Simulation summary

Experiment gives SbSI (phase not stated) a formation enthalpy of -25.4 kcal/mol (vapour pressure measurement).
Task: estimate the r2SCAN+rVV10 result for antimony sulfoiodide (SbSI) [Pnma, no. 62] (remark: doubtful: it includes the strain energy of another functional's geometry).
Answer: E_f -0.5 eV per atom

Task: estimate the LDA result for a two-dimensional (2D) nanosheet of 3R-MoSSe (1-layer slab) (remark: doubtful: it includes the strain energy of another functional's geometry).
Answer: E_f -0.9 eV per atom

Q: What does PBE give for Pd1 Pt1 Si2 [P21/m, no. 11]?
A: The E_f is -0.6 eV per atom.

Q: What does SevenNet-0+D3(BJ) (machine-learned potential) give for In2AlN2As [Cm]?
A: The E_f is -0.2 eV per atom.

Q: What does PBE give for Ge5 Si4 Sn1 [Imm2, no. 44]?
A: The E_f is 0.1 eV per atom.

Q: What does PET-OMat-S (machine-learned potential) give for Hg2 Pd1 Pt3 Te6 [P-3m1, no. 164]?
A: The E_f is -0.4 eV per atom.

Q: What does PET-OMat-S (machine-learned potential) give for Ba1 Mg2 Sb2 [P4/nmm, no. 129]?
A: The E_f is -0.6 eV per atom.

Q: What does LDA give for As1 B4 In4 N4 P3 [P3m1, no. 156] (remark: doubtful: it includes the strain energy of another functional's geometry)?
A: The E_f is -0.3 eV per atom.

Q: What does SCAN give for GeSiO4 [C2] (remark: doubtful: it includes the strain energy of another functional's geometry)?
A: The E_f is -2.4 eV per atom.

Task: estimate the r2SCAN+D4 result for Bi1 Sb1 Te3 [R3m, no. 160].
Answer: E_f -0.2 eV per atom

Task: estimate the AM05 result for scandium aluminate (ScAlO3) [R-3c, no. 167].
Answer: E_f -3.3 eV per atom

Q: What does PBEsol give for Nb2 O8 Ru1 W1 [P-1, no. 2] (remark: doubtful: it includes the strain energy of another functional's geometry)?
A: The E_f is -1.9 eV per atom.